Simulation summary

[HSE06 on r2SCAN geometries] reduced-density amorphous InGaZnO4 (ρ = 5.53 g cm⁻³), O atom (bonded to 1 In, 1 Ga and 2 Zn; 2.30 Å from the defect) at an O vacancy (charge +2; the missing O was bonded to 3 Ga and 1 Zn; nearest metals Ga at 2.1 Å, Zn at 2.3 Å, Ga at 2.4 Å, Ga at 2.4 Å and Ga at 3.1 Å) (remark: such values missed their lab check; a learned potential made the glass; the sign means little, as η is near 1): C_Q (e²qQ/h) of ¹⁷O = 2.27 MHz